Calculated properties

Calculations on a 2D form of InAl2Se2S with r2SCAN yield a mean NN distance of 2.414 angstrom, a thickness between the outermost atoms of 5.238 angstrom, a cell length a of 3.786 angstrom, a b of 19.69 angstrom and an average distance d_avg from Al to the 4 nearest atoms of 2.459 angstrom.

With LDA, we obtain for ordered Sc0.75In0.25N in P-43m a volume of 14 Å3/atom.

Calculations on Al2B3N2P3 in Cm with PBEsol yield an electronic density of states near the Fermi level (within about 0.4 eV) of 0.125 states/eV per atom.

With PBEsol, we obtain for the (010) surface of TiPdSi2 in Pmc21 (9.5 Å film) a mean NN distance of 2.415 angstrom, a slab thickness between the outermost nuclei of 8.812 angstrom and a smallest interatomic separation of 2.345 angstrom.

Calculations on ordered In0.8Ga0.2P(11-20) in R3m (t_film = 8.3 Å) with HSE06 yield an electron affinity (EA) of 3.7 eV.

With PET-OMat-S (machine-learned potential), we obtain for Cd3Mn2ZnO6 in Cm a modulus of rigidity (Hill average) of 24.02 GPa, a Hill-averaged Young's modulus of 66.70 GPa, a highest Γ-point phonon frequency of the simulation cell of 488.5 1/cm, an E_mix (ref. CdZnO2 and CdMnO2, both Cm) of 2.628 meV/atom, a Poisson's ratio (Hill) of 0.388 and an aggregate compressional wave velocity VP of 4.878 km s⁻¹.

Calculations on a neutral Nb monovacancy (V_Nb) in NbP in I4_1md (36-site supercell) with r2SCAN yield an average outward relaxation of the first-neighbor shell around the defect of -0.006 angstrom and a largest atomic shift in the host crystal of 0.061 angstrom.

Calculations on a 2D form of GeWTe3 with revPBE (remark: doubtful: it includes the strain energy of another functional's geometry) yield an enthalpy of formation of 0.2 eV/atom.

With PET-OMat-S (machine-learned potential), we obtain for CoNiAl2(110) in Pmm2 (t_film = 6.5 Å) a surface formation energy of 1.3 J/m^2.

Calculations on a W dopant on a Mo site (W_Mo) in β-MoSi2 in P6_222 (on 1 of 9 sublattice sites) with PBEsol (remark: doubtful: it includes the strain energy of another functional's geometry) yield a ΔE_sub of 0.6 eV.

Calculations on ZnSiN2 in R3m with HSE06 yield a calculated largest gap near EF of 1.957 eV and a calculated highest occupied to lowest unoccupied eigenvalue gap of 1.957 eV.

With AM05, we obtain for diamond cubic Si(001) (15.0-Å-thick slab passivated with hydrogen) (remark: doubtful) a calculated energy gap of 0.6 eV. Measurements on bulk Si (Fd-3m) find a band gap of 1.17 eV (indirect).

Calculations on the (11-20) surface of HgZnSSe in P3m1 (4.1 Å film) with r2SCAN yield a mean NN distance of 2.338 angstrom, a slab thickness between the outermost nuclei of 2.441 angstrom and a smallest interatomic separation of 2.256 angstrom.

Calculations on BAl2As2Sb(100) in Imm2 (t_film = 7.8 Å) with MACE-MPA-0 (machine-learned potential) yield a surface formation energy of 0.5 J/m^2.

Calculations on Ta2CN(100) in Imm2 (t_film = 6.0 Å) with r2SCAN+SOC (remark: doubtful: it includes the strain energy of another functional's geometry) yield a surface formation energy of 3.1 J/m^2.

Calculations on Hf5ScFeSb2 in Amm2 with MACE-MPA-0 (machine-learned potential) yield an enthalpy of formation of -0.4 eV/atom.